Calculated properties

CdZnSSe (Pmm2), at 1 GPa by PBE+D3(BJ) → atomic volume 23.5 Å^3/atom
SnSi3 (Fmm2) by PBEsol → atomic volume 25.1 Å^3/atom
PdPtI4 (Pc) by LDA → atomic volume 28.8 Å^3/atom
As2Sb2Se3Te3 (Cm) by SevenNet-0+D3(BJ) (machine-learned potential) → atomic volume 26.7 Å^3/atom
InGaAsP (Pmm2) by LDA → atomic volume 23.5 Å^3/atom
Ga2AlAs3 (Imm2) by GFN1-xTB (tight binding) → atomic volume 23.2 Å^3/atom
BaSr2TiCrO8 (R3m) by PET-OMAD-S (machine-learned potential) → atomic volume 14.9 Å^3/atom
HoIr2Sn2 (I4/mmm) by MACE-MPA-0 (machine-learned potential) → atomic volume 21.2 Å^3/atom
WPb2 (P6222) by PBE → atomic volume 22.7 Å^3/atom
InGaSbAs (R3m) by WC → atomic volume 29.2 Å^3/atom
GaAlAs2 (P-4m2) by PET-OMAD-S+D3(BJ) (machine-learned potential) → atomic volume 22.1 Å^3/atom
Ge2SSe (R-3m) by LDA → atomic volume 19.7 Å^3/atom
In3Ag5O4 (Cmmm) by PBE → atomic volume 17.7 Å^3/atom
CdCu3O4 (Pm) by PET-OMat-S (machine-learned potential) → atomic volume 12.5 Å^3/atom
SrInVO4 (I4mm), at 2.5 GPa by PBEsol → atomic volume 12.6 Å^3/atom
ZrSnS3Se (P3m1) by PET-MAD-S 1.6+D3(BJ) (machine-learned potential) → atomic volume 23.8 Å^3/atom